Computed values

Crystal & Symmetry & System & Method & Remark & Result \\
\hline
elementary step *AlBr → *Al + *Br on Mo(110) & - & - & rev-vdW-DF2 & this method missed its lab check; an earlier saddle may be higher; the saddle is mainly another motion than the bond's breaking & ETS − EIS, with the adsorbed reactant as initial state 0.02 eV; apparent activation energy relative to the gas-phase reactant -2.71 eV \\
a free-standing (11-20) film of 10 cation layers cut from wurtzite (P63mc) AlN & - & with 1 H2O taken up on each face per 27 Å² cell & one-shot HSE06 on r²SCAN+rVV10 orbitals and geometries & not checked against measurements; sensitive to the arrangement of H; the k-mesh can miss a band edge & electron affinity (EA) based on the bulk conduction band edge, averaged over the top and bottom surfaces 1.33 eV \\
amorphous In-Ga-Zn-O (In:Ga:Zn = 2:2:1) & - & Ga atom (bonded to 4 O at 1.84 to 1.92 Å), defect-free, melt-quenched sample 7 & r²SCAN with semicore states & such values missed their lab check; a learned potential made the glass & ⁷¹Ga quadrupole coupling C_Q (eQV_zz/h) -18.6 MHz \\
model native oxide of Cu: Cu₂O(100), bridging OH coverage 5.6 per nm² & - & inhibitor layer of bis(dimethylamino)dimethylsilane (bound by SiMe2(NMe2)2 + H* → SiC4H12N* + C2H7N), cell footprint 1.43 nm² & r²SCAN+rVV10 & this method missed its lab check on layers' densities and losses & saturation coverage, until sites run out or further molecules gain over 0.5 eV less than the first 1.4 molecules per nm² \\
the gas-phase reaction WOCl4 + NH3 → WOCl3(NH2) + HCl & - & - & PBE0-D3(BJ) & not checked against measurements & enthalpy of reaction at 298 K 25.8 kJ/mol; entropy of reaction at 298 K and 1 bar 13 J/(mol K) \\
Bi-doped SiGe (F-43m, 6.25% of Si sites substituted, 1.5×10²¹ cm⁻³) & - & ordered alloy, neutral dopants in a periodic supercell, undoped r2SCAN lattice parameters, without SOC & LAK on r²SCAN geometries & the same calculation in HSE06 missed its lab check & calculated shift in band-gap energy when the undoped host is given as many electrons, balanced by a uniform positive background charge -0.008 eV \\
homogeneous gas-phase silylation step SiCl₄ + SiHCl₃ → Si₂Cl₆ + HCl & - & - & PW6B95-D3(BJ)//ωB97X-D3(BJ) & not checked against measurements & activation enthalpy ΔH‡ at 298 K for the singlet pathway from isolated reactants 279.5 kJ/mol \\
CuAl₂ (copper dialuminide) & I4/mcm & free-standing (110) slab, 0.99 nm thick,, 9-layer slab, Al-terminated on both sides, outermost Al–Al interlayer spacing 1.35 Å before relaxation, ordered H adlayer on the top surface at 4.9 atoms/nm² & r2SCAN meta-GGA & - & optimized spacing between layers 1 and 2, counted from the top surface 1.420 Å; optimized spacing between layers 2 and 3, counted from the top surface 0.682 Å; optimized spacing between layers 3 and 4, counted from the top surface 0.821 Å \\
formation of the TaO(NH₂)⁺/NH₂⁻ ion pair in electron collisions with free TaO(NH₂)₂ molecules & - & - & r²SCAN-D4//ωB97X-D3(BJ) & not checked against measurements & thermochemical onset at 0 K 11.17 eV \\
gaseous TaH2F2 & - & name: difluorodihydridotantalum & r²SCAN-D4//ωB97X-D3(BJ) & not checked against measurements & IP_vert 8.35 eV; IE_ad 7.99 eV; VEA 0.19 eV \\
1L CuInP₂S₆ (CuInP₂S₆ structure type) & - & at -1% biaxial strain, in a form with the mobile ion in the middle plane, moved towards the other metal, on the polar form's lattice & DFT-LDA & not checked against measurements & relative energy with respect to the polar structure 189.61 meV per 10-atom cell \\
gas-phase reaction SiI2(CH3)2 → SiI2CH3 + CH3 & - & - & optB88-vdW//PBE0-D3(BJ) & not checked against measurements & enthalpy of reaction at 298 K 341.7 kJ/mol \\
low-cristobalite SiO₂(101) carrying 4.9 single silanol (≡Si–OH) sites per nm² & - & etch step (*O)3SiF + HF(g) + MeOH(g) → (*O)2SiF2 + *OH + CH3OH(g) (HF breaking the Si-O back bond, with MeOH as the proton's relay), computational cell spanning 1.63 nm² in the surface plane & HSE06-D3(BJ)//r²SCAN+rVV10 & not checked against measurements; a better way to the gas may need less & desorption energy of the gas-phase product 0.60 eV \\
ZnInGaO₄ (indium gallium zinc oxide) & R3m & phosphorus-on-oxygen substitution (P_O), ordered model, O site coordinated by 3 Ga and 1 Zn, charge state +1, P relaxed off-center & HSE06 hybrid DFT & its small supercell probably lowers the symmetry & smallest eigenvalue of the on-site force-constant matrix of P 16.0 eV/Å²; intermediate principal value of the onsite force-constant tensor Φii of the phosphorus atom 28.6 eV/Å²; maximum principal value of the onsite force-constant tensor Φii of the phosphorus atom 30.8 eV/Å² \\
F on O's site in amorphous In-Ga-Zn oxide (In:Ga:Zn = 4:2:3) & - & at an O site originally bonded to Ga at 1.85 Å, In at 2.09 Å, In at 2.14 Å & HISS & a learned potential made the glass; not checked against measurements; one site in one model & O vacancy filling energy relative to ½F₂ (q = 0 empty, q = +1 filled, EF at the CBM, negative if exothermic) -4.63 eV; O vacancy filling energy relative to ½F₂ (q = +2 empty, q = +1 filled, EF at the CBM, negative if exothermic) -5.29 eV \\
the reaction WOBr4* → WBr4* + O* on W(110) & - & - & harmonic transition-state theory on rev-vdW-DF2 & this method missed its lab check on barriers; only an estimate, as no saddle converged; a reactant or product has no intact minimum & log10 of the reverse rate constant in s⁻¹ at 300 °C, per site at unit coverages 0.6 \\